Task: estimate the DFT (r2SCAN) result for Si_2O≡Si dangling bond near the Si(001)/HfO2 interface (0.6 Å into the Si from interface 2, the lower (001) face of Si against HfO2, total charge 0, reaction: among the atoms of Si• + HF, a step that breaks Hf-F and O-Hf and forms Si-F) (remark: one path at one site in one model; a more direct path may be much lower; not checked against measurements).
Answer: energy of the transition state relative to the neutral dangling bond alone and HF in the gas -0.13 eV